When Li2PtI4 (Cmcm) is calculated with r²SCAN+D4, the volume is 32.2 Å3/atom.
When the Ag-Au-In-Bi compound Ag2AuIn5Bi (I-4m2) is calculated with DFT-r2SCAN, the magnetic moment is 0.00 μB/atom.
We ran r²SCAN+U on TlSr2CoO5 (P4/mmm) and found that its formation energy is -1.99 eV/atom.
We ran DFT-r2SCAN on KYTe2 (R-3m) and found that its electronic contribution to the dielectric constant from r2SCAN is 5.90.
We ran DFT-r2SCAN on the Cs-Pb-Sn compound Cs2PbSn (C2) and found that its volume is 53.1 Å3/atom.
We ran DFT-HSE06 on Cl1 In1 O1 (Pmmn) and found that its computed band gap is 3.83 eV.
When CoFeF6 (P21/c) is calculated with r²SCAN linear response, mean field, the molecular-field Néel point from a linear-response calculation is 601 K.
We ran DFT-PBE on the U-Rh-Be compound URh3Be2 (P6/mmm) and found that its formation energy is -0.52 eV/atom.